Ca2Pt3PdSi4 (space group C222), neutral Pt vacancy (5-fold site), 30-atom cell
functional: DFT (r2SCAN)
density of states N(E) averaged over approximately EF ± 0.4 eV: 0.410 states/eV per atom

TiTaNb2Co8 (space group P-4m2)
functional: DFT (r2SCAN)
density of states N(E) averaged over approximately EF ± 0.4 eV: 1.094 states/eV per atom
spin polarisation near the Fermi level: 1.14 %
maximum spin magnetic moment on a single atom: 1.573 Bohr magnetons